Computed values

Calculations on Cs2O7P2Sr [C2/c, #15] with r2SCAN+rVV10 yield a net magnetic moment μ of 0.0 μB per atom.

With DFT-PBEsol, we obtain for Ca2LaN2 [R-3m] a net magnetic moment μ of 0.0 μB per atom.

With DFT-r2SCAN, we obtain for AlNd3O6 [Cmc2_1, #36] (remark: 4f moments left out) a net magnetic moment μ of 0.0 μB per atom.

With DFT-r2SCAN, we obtain for CoFe5Ge6 [P2/m, #10] a net magnetic moment μ of 0.0 μB per atom.